compound & space group & system & functional & remark & result \\
\hline
zinc-blende SiGe & F-43m & Os on Si's site, an ordered alloy, charge 0 & DFT (r2SCAN) & such values missed their lab check; metastable, as the same atoms form a lower defect; one k-point can split like atoms by about 0.3 eV; the frozen core may make Si's shifts 10 to 20% too large & average change in silicon 2p binding energy from its perfect-crystal value for 12 atoms 3.9 Å from the defect center (initial-state approximation) -0.05 eV \\
rutile SnO2 & P42/mnm & interstitial Fe, charge +2, 4 unpaired electrons, no free-carrier scattering, 1e20 defects/cm³, averaged over directions & PBEsol (partly with r2SCAN force constants) + T-matrix and Boltzmann transport & the same calculation in r2SCAN missed its lab check on dopants that give free carriers; the defect's scattering is probably a little low; leaves out scattering by the defect's spin or reorientation & relative lowering of the 300 K lattice thermal conductivity 35 %; thermal resistivity increment ΔW (300 K) 14 m K/kW \\
tetragonal SrTiO$_3$(001) (TiO$_2$ termination), clean at the outset, carrying 14.9 adsorbed HF per nm² & - & 1.21 nm² cell & r2SCAN+rVV10 & a rebuilt layer, which a real surface needn't reach & mean Bader charge of added F bonded to 1 Sr and 2 Ti -0.79 e; mean Ti–F bond length for added F bonded to 1 Sr and 2 Ti 2.091 Å; mean fluorine–strontium bond length for newly added fluorine bonded to 1 strontium and 2 titanium 2.595 Å \\
β-Ga$_2$O$_3$ & - & substitutional sulfur impurity at the oxygen site adjacent to a substitutional sulfur impurity at the oxygen site, charge +1, spin 1/2, on the O site with 3 Ga at a mean 1.91 Å and the O site with 3 Ga at a mean 1.91 Å, about Ci symmetry, nucleus: Ga with 5 O at 1.91 to 2.12 Å and 1 S at 2.31 Å, 2.31 Å from the atom with the most spin, mean of 2 alike & hybrid DFT (HSE06) & this charge is never the stable one; the isotropic part lacks core polarization & ⁶⁹Ga principal hyperfine coupling constant (smallest in magnitude) -30.8 MHz; ⁶⁹Ga principal hyperfine coupling constant (second largest in magnitude) -32.7 MHz; principal value of A(⁶⁹Ga) with the greatest magnitude -34.5 MHz \\